Calculations on RbMg4As3 [P4/mmm] with r²SCAN yield an average volume per atom of 26 A^3/atom. Calculations on a sheet of GaS2 [P-1] (2 layers) with HSE06+D3 yield an E_vac − E_VBM of 5.7 eV. With PBEsol, we obtain for Nb substituting for W (site 5 of 5) in W5MoN6 [P3m1] (1 in 20) a ΔE_sub of -1.0 eV. Calculations on aluminum incorporated on the germanium sublattice (next to 5 Ge, 2 Mo and 3 Ti) in TiMo2Ge6 [C222] (1-in-24 replacement) with r²SCAN yield a N(E) within ~0.4 eV of EF of 0.371 states/eV per atom.